Calculated properties

At the RPBE level, a single adsorbed Co atom on Co(0001) surface-alloyed with Bi to 25% of the top layer (remark: the added element's arrangement is assumed) shows a distance to the nearest Co atom (at the easiest hop's saddle) of 2.14 Å, a height above the clean surface's outermost atom (at the easiest hop's saddle) of 0.53 Å, a Bader charge (at the easiest hop's saddle) of 0.03 e and a magnitude of its Hirshfeld spin moment (at the easiest hop's saddle) of 1.83 μB.